V2CS2 (P-3m1), sheet, 2 layers
functional: rVV10
work function: 5.69 eV

(0 0 1)-oriented NbSn surface (Cmcm), 4.4 Å thick film
functional: optB88-vdW
work function: 4.39 eV

Ti4FeNi, (110) film, about 8 Å thick, with Cu for the outermost Fe
functional: WC
work function: 3.68 eV

Nb2Se3 (P3m1), sheet, 3 layers
functional: rVV10
remark: doubtful
work function: 5.26 eV

vanadium(IV) oxide(R), (1 0 0) slab, 9.1 Å thick film
functional: PBEsol+U
work function: 6.06 eV
expt.: VO2 (P21/c): work function 4.81 eV

(11-20)-oriented AgAuPdSn surface (P3m1), 7.7 Å thick film
functional: HSE06
work function: 4.30 eV

(11-20)-oriented AgAl4Cu surface (P3m1), 7.1 Å thick film
functional: r²SCAN+rVV10
remark: doubtful
work function: 4.18 eV

SrY4In5 (P4/mmm), (110) surface, 10.6 Å film
functional: r²SCAN
work function: 3.48 eV

S4SnW (Pmmn), 2D sheet, layer count 3
functional: optB86b-vdW
work function: 6.06 eV

SnZr2, slab model of the (100) surface, around 8 Å in thickness
functional: r²SCAN
work function: 3.83 eV

RuIrCuAl (P4mm), (110) surface, 6.1 Å film
functional: LDA
work function: 4.96 eV

(11-20)-oriented Pt2ScZn surface (P6_3/mmc), 10.6 Å thick film
functional: MS-B86bl
work function: 4.29 eV